Simulation summary

Crystal	System	Method	Remark	Thermochemical threshold at 0 K [eV]
the gas-phase dissociative electron attachment e⁻ + Ga(GeH3)Cl2 → Ga(GeH3)Cl⁻ + Cl	-	PBE0-D3(BJ)//ωB97X-D3(BJ)	not checked against measurements	1.94
gas-phase dipolar dissociation e⁻ + SnH₂(OH₂) → SnH₂⁻ + H₂O⁺ + e⁻	-	r2SCAN-D4//ωB97X-D3(BJ)	not checked against measurements	11.56
dissociative ionization of gaseous B(SH)₃ to B(SH)₂⁺ + SH + 2e⁻ by electron impact	-	PBE0-D3(BJ)//ωB97X-D3(BJ)	not checked against measurements	11.28
gas-phase dissociative electron attachment e⁻ + ZnCp → Zn + Cp⁻	-	r2SCAN-D4//ωB97X-D3(BJ)	not checked against measurements	-0.92
the gas-phase dissociative electron attachment e⁻ + Ir(hfac)(cod) → Ir(hfac)⁻ + cod	cod: 1,5-cyclooctadiene, hfac: hexafluoroacetylacetonato	ωB97M-V//ωB97X-D3(BJ)	not checked against measurements; spin-contaminated	3.34
polar dissociation of an isolated SnHCl₂ molecule to SnCl₂⁺ and H⁻ by electron impact	-	CCSD(T)//ωB97X-D3(BJ)	not checked against measurements	10.28
the gas-phase dissociative ionization e⁻ + GeF4 → GeF3⁺ + F + 2 e⁻	-	CCSD(T)//ωB97X-D3(BJ)	not checked against measurements	15.46
electron-induced loss of a singly charged hydrogen cation from gas-phase SrH₂ leaving neutral SrH and 2 free electrons	-	r2SCAN-D4//ωB97X-D3(BJ)	not checked against measurements	15.95
gas-phase dissociative electron attachment e⁻ + Te(OH)(OiPr) → Te(OiPr) + OH⁻	-	CCSD(T)//ωB97X-D3(BJ)	not checked against measurements	1.13
polar dissociation of an isolated Si(CF₃)F₂ molecule to Si(CF₃)F⁺ and F⁻ by electron impact	-	PBE0-D3(BJ)//ωB97X-D3(BJ)	not checked against measurements	11.35
the gas-phase dissociative electron attachment e⁻ + InH2Cl → InH2 + Cl⁻	-	PBE0-D3(BJ)//ωB97X-D3(BJ)	not checked against measurements	0.63
gas-phase dissociative electron attachment e⁻ + SnCl2(NEtMe) → SnCl2⁻ + NEtMe	-	ωB97M-V//ωB97X-D3(BJ)	not checked against measurements	-0.57
the gas-phase ion-pair formation e⁻ + FeF2 → FeF⁺ + F⁻ + e⁻	-	ωB97M-V//ωB97X-D3(BJ)	not checked against measurements	10.55
gas-phase dissociative ionization e⁻ + GeCp(OH) → Ge(OH) + Cp⁺ + 2 e⁻	-	PBE0-D3(BJ)//ωB97X-D3(BJ)	not checked against measurements	11.06
gas-phase dissociative ionization e⁻ + AlMe2(SiMe3) → AlMe2⁺ + SiMe3 + 2 e⁻	-	CCSD(T)//ωB97X-D3(BJ)	not checked against measurements	9.16
gas-phase ion-pair formation e⁻ + SnHEt2 → SnHEt⁻ + C2H5⁺ + e⁻	-	r2SCAN-D4//ωB97X-D3(BJ)	not checked against measurements	8.62
electron-induced loss of a singly charged bromine cation from gas-phase WCl₄Br leaving neutral WCl₄ and 2 free electrons	-	PBE0-D3(BJ)//ωB97X-D3(BJ)	not checked against measurements	13.93
H-loss channel forming TaH₃⁻ in DEA to gaseous TaH₄	-	PBE0-D3(BJ)//ωB97X-D3(BJ)	not checked against measurements	1.98
the gas-phase dissociative ionization e⁻ + W(NH3) → W + NH3⁺ + 2 e⁻	-	ωB97M-V//ωB97X-D3(BJ)	not checked against measurements; a ground state's spin is unsure	11.30
the gas-phase ion-pair formation e⁻ + B(NMe2)2 → B(NMe2)⁺ + NMe2⁻ + e⁻	-	PBE0-D3(BJ)//ωB97X-D3(BJ)	not checked against measurements	11.22
dissociative electron capture by gaseous RuCl₂(OH) to give RuCl(OH) + Cl⁻	-	PBE0-D3(BJ)//ωB97X-D3(BJ)	not checked against measurements; a ground state's spin is unsure	-0.82
electron-induced loss of a singly charged chlorine cation from gas-phase CoFCl leaving neutral CoF and 2 free electrons	-	ωB97M-V//ωB97X-D3(BJ)	not checked against measurements; a ground state's spin is unsure; spin-contaminated	17.24
the gas-phase dissociative ionization e⁻ + SnMe3(dmp) → SnMe3 + dmp⁺ (rearranged) + 2 e⁻	dmp: 3-dimethylaminopropyl	B2GP-PLYP-D3(BJ)//ωB97X-D3(BJ)	not checked against measurements	7.83
the gas-phase dissociative electron attachment e⁻ + InCl3(PMe3) → InCl2(PMe3) + Cl⁻	-	ωB97M-V//ωB97X-D3(BJ)	not checked against measurements	0.48